Simulation summary

Compound, Symmetry, System, Theory, Result
Tl₃AsSe₂S, No. 8, uniaxial [001] strain of +0.8%, PBE0@PBE, computed smallest direct gap 2.178 eV
FeCoNi₂, No. 25, uniaxial [001] strain of -0.5%, LDA, N(E) within ~0.2 eV of EF 1.101 states/eV per atom; mean Fermi velocity ⟨vF⟩ 2.504 10⁵ m/s; spin polarisation near the Fermi level -64.98 %; highest spin moment of any atom 2.562 μB; energy relative to the unstrained structure 0.251 meV atom⁻¹; σ_uniaxial (tensile > 0) -1.456 GPa